Simulation summary

Compound & Space group & Case & Functional & Remark & Result \\
\hline
AgLi$_{2}$LaP$_{2}$ & P-3m1, no. 164 & - & GGA-PBEsol & - & shear modulus (Hill average) 25.37 GPa; Young's modulus (Hill average) 67.85 GPa; elastic constant C11 130.9 GPa; elastic constant C12 38.27 GPa; elastic constant C13 37.11 GPa \\
ScRhAu$_{2}$ & P4/mmm, no. 123 & +3% uniaxial strain along [110], other dimensions held & LDA & - & density of states within about 0.2 eV of the Fermi level 0.131 states/eV per atom; energy relative to the unstrained cell 10.01 meV/atom; uniaxial stress, positive in tension 6.765 GPa \\
AgCd$_{2}$GaSe$_{4}$ & I-42m, no. 121 & - & optB88-vdW & - & volume 28.1 Å³ per atom \\
AlOCl & Pmmn & - & M06-2X & - & theoretical smallest direct gap 10.30 eV \\
anti-Ruddlesden-Popper Ca$_{4}$Sb$_{2}$O & - & on the lattice of Ca4Bi2O & r²SCAN0 & - & theoretical band gap 2.54 eV \\
HfSeH$_{2}$ & R3m, no. 160 & -1.5% biaxial strain in the (0001) plane & BLYP & - & lowest optical phonon at the zone centre (negative if imaginary) 159.6 cm⁻¹ \\
Au$_{2}$HPS$_{4}$ & P1, no. 1 & +3% biaxial strain in the (001) plane & r²SCAN & - & lowest optical phonon at the zone centre (negative if imaginary) 43.41 cm⁻¹; mean electronic relative permittivity 4.561; long-wavelength refractive index (mean over directions) 2.136 \\
WIr$_{2}$Ni & P4/mmm, no. 123 & - & LDA & without LO-TO splitting & highest zone-center phonon frequency 210 cm⁻¹ \\
Ag$_{4}$Cu$_{4}$BiSb$_{3}$ & P-43m, no. 215 & - & PBEsol+D3(BJ) & - & density of states within about 0.4 eV of the Fermi level 0.369 states/eV per atom \\
AgIrS$_{2}$ & P-3m1, no. 164 & - & rev-vdW-DF2 & - & mean electron effective mass 0.25 electron masses \\
V$_{2}$CuSi & P4/mmm, no. 123 & - & PET-OMat-S (machine-learned potential) & - & lowest optical phonon at the zone centre (negative if imaginary) 157.9 cm⁻¹ \\
BaSrAg$_{2}$S$_{2}$Se & Cm, no. 8 & - & r²SCAN & - & highest zone-centre vibration of the computed cell 250.4 cm⁻¹; energy of mixing from Ba2Ag2S2Se and Sr2Ag2S2Se in the C2/m structure 5.257 meV/atom \\
W$_{2}$S$_{3}$Se & Imm2, no. 44 & on the lattice of Sn2S3Se & optB88-vdW & - & theoretical band gap 0.00 eV \\
PbZnSe$_{2}$ & P6$_{3}$mc, no. 186 & - & GGA-PBEsol & - & volume 29.0 Å³ per atom \\
KIrS2 & R3m & - & LDA & without LO-TO splitting & highest zone-center phonon frequency 362 cm⁻¹ \\
LiSrN & P4$_{2}$/mmc, no. 131 & - & PBEsol+D3(BJ) & - & theoretical smallest direct gap 0.931 eV \\